Formula	Space group	Method	Near-Fermi-level density of states (DOS, window half-width ≈ 0.4 eV) [states/eV per atom]
PtPd3Bi8	R-3	rev-vdW-DF2	0.440